DFT results

When a zinc atom occupying a platinum lattice site in Mg4 Pt1 Si2 in R-3m, No. 166 (1/4 substitution) is calculated with HSE06, the average DOS within approximately ±0.4 eV of the Fermi level is 0.264 states/eV per atom.

When Fe1 Ga1 Zr4 in P4/mcc, No. 124 is calculated with r²SCAN+rVV10, the volume is 20 Å3/atom.

We ran r2SCAN on Bi substituting for Pt in CuPtF6 in R-3 (1 in 4) and found that its unit-cell parameter a is 4.966 angstrom, its c is 14.15 angstrom, its avg. dopant–NN distance (6 neighbors) is 2.246 angstrom and its ΔV/V (per-atom volumes) is 3.868 %.

We ran r2SCAN on the Sc1 Zr8(10-10) surface in P6/mmm, No. 191 (14.9 Å thick) and found that its E_surf is 2.0 J m-2.

We ran LDA on Ge3 Nb2 Ta3 Ti1 in R3, No. 146 (remark: doubtful: it includes the strain energy of another functional's geometry) and found that its ΔE_f is 0.0 eV per atom.

We ran r2SCAN on the Fe3 Mn1 Pd1 Pt1(110) surface in Pmm2, No. 25 (4.3 Å thick) and found that its ⟨d_NN⟩ is 2.515 angstrom, its separation of the film's two opposite outermost atomic planes is 2.887 angstrom and its minimum nearest-neighbour distance is 2.396 angstrom.

When Al1 N1 Nb1 Ti1 in P-6m2, No. 187 is calculated with SevenNet-l3i5 (machine-learned potential), the volume is 14 Å3/atom.

We ran HSE06 on the Ba1 Bi1 Li1(100) surface in P4/nmm, No. 129 (12.4 Å thick) and found that its ionization potential is 3.1 eV.

When a (001) thin film of Co2 Mo1 (~8 Å thick ({0001} of the parent hexagonal lattice), outermost Co replaced by Ni) is calculated with HISS, the average DOS within approximately ±0.2 eV of the Fermi level is 0.333 states/eV per atom, the near-E_F spin polarization is 10.25 % and the largest local magnetic moment (spin contribution) is 1.819 μB.

We ran PBEsol on Rh2 W1 in I41/amd, No. 141 and found that its c33 is 482.9 GPa, its c44 is 208.6 GPa, its polycrystalline Poisson's ratio ν (Hill average) is 0.271, its aggregate compressional wave velocity V_P is 5.957 km/s, its aggregate shear-wave velocity V_S is 3.340 km/s and its Debye temperature Θ_D from the average sound velocity is 457.9 K.

When the Mo2 V9(110) surface in C2/m, No. 12 (4.0 Å thick) is calculated with HSE06, the average DOS within approximately ±0.2 eV of the Fermi level is 0.693 states/eV per atom.

When a neutral Zn vacancy (site 1 of 5) in RhZn15 in P312 (48-atom cell, Rh-rich) is calculated with PBEsol, the defect formation energy is 0.3 eV.